formula	system	theory	remark	binding energy (positive if bound) relative to interstitial H 7.7 Å into the Si (Fermi level at the VBM of Si) [eV]	binding energy (positive if bound) relative to interstitial H 7.7 Å into the Si (Fermi level at mid-gap of Si) [eV]	binding energy (positive if bound) relative to interstitial H 7.7 Å into the Si (Fermi level at the CBM of Si) [eV]
Si(110)/SiO2 interface	Si dangling bond (backed by three Si, a centre of the Pb family) with added H near the interface, 0.9 angstroms inside the silicon from interface 2	hybrid DFT (HSE06)	one site in one model; a lower structure may be missing; this method missed its lab check	1.75	2.47	2.36